DFT results

DFT-PBEsol predicts that Mn on Au's site next to a vacancy of Au in Au (space group Fm-3m) (in the lowest form on its migration path) has a local moment on the solute of 4.0 μB and a change in the total moment from the defect of 4.7 μB.
harmonic transition-state theory on r²SCAN+rVV10//rev-vdW-DF2 predicts that the decomposition of surface-bound SiF2 to surface-bound SiF and F on Mo(110) with 10.7 coadsorbed O atoms per nm² (1.12 nm² cell) (remark: the same calculation in rev-vdW-DF2 missed its lab check on clean surfaces' barriers; the layer has a lower arrangement that the search missed; the layer rearranges into a higher form than its reference, and a lower one may exist; any barrier to entering the layer is left out) has a log10 of the reaction probability per collision from the gas (300 °C, if the layer doesn't block it) of 0.0.
scalar-relativistic r²SCAN gives an isolated pair of neutral Cd and Cs atoms (lowest electronic state found, relative to the separate atoms) (remark: not checked against measurements) an interaction energy (0.35 Å apart) of 9552.0 eV, an interaction energy (0.4 Å apart) of 6671.8 eV, an interaction energy (0.45 Å apart) of 4828.0 eV, an interaction energy (0.5 Å apart) of 3570.6 eV, an interaction energy (0.6 Å apart) of 2010.5 eV and an interaction energy (0.7 Å apart) of 1180.1 eV.
rev-vdW-DF2 predicts that SiH adsorbed on Si-terminated TiSi(210) (axes b < c < a) has a shortest bond from adsorbate Si to surface Si of 2.46 Å, a shortest bond from adsorbate Si to surface Ti of 2.57 Å, a shortest bond from adsorbate H to surface Ti of 1.98 Å and a Si-H bond length within the adsorbate of 1.57 Å.
DFT-HSE06 predicts that a W-on-Ti substitution (W_Ti) in tetragonal PTO (with the pure elements as reservoirs) (remark: a hybrid suits this metal reservoir poorly; not checked against measurements) has a formation energy with Fermi level in mid gap of 2.96 eV, a most stable charge with Fermi level in mid gap of 2 e, a formation energy with Fermi level at valence band top (charge +2) of -0.18 eV, a formation energy with Fermi level at valence band top (charge +1) of 2.15 eV and a formation energy with Fermi level at valence band top (charge 0) of 5.13 eV.
ωB97M-V//ωB97X-D3(BJ) gives the gas-phase dissociation Ni(CO)2(PMe3) → Ni(CO)(PMe3) + CO (remark: not checked against measurements) a bond dissociation energy at 0 K of 1.36 eV.
r²SCAN+rVV10 gives Mo(CO)6 adsorbed on a full inhibitor layer of butyl(dimethylamino)dimethylsilane (bound by SiMe2(nBu)(NMe2) → SiC8H20N* + ½ H2; 2.0 per nm²), less one molecule per cell, on pristine W(110) (1.48 nm² cell) (remark: not checked against measurements; its electronic state is in doubt) a molecular adsorption energy (negative if bound) of -0.60 eV.
HSE06 ΔSCF on r²SCAN+rVV10 geometries predicts that a Cl atom (in Cl3Hf; bonded to Hf; Cl-Hf 2.43 Å; one of 2 alike) of the adsorbed product of the step O-H* + HfCl4 → O-HfCl3* + HCl on GaAs(110) with one OH on each surface Ga atom and one H on each surface As atom (coverage 0.74 per nm²) (remark: its lab check passed, but had no case like this; the surface is metastable, as it has a lower form; the product may have lower forms) has a core-level Cl 2p3/2 binding energy (from the vacuum level of the adsorbate-free surface, calibrated to one measured line) of 203.29 eV.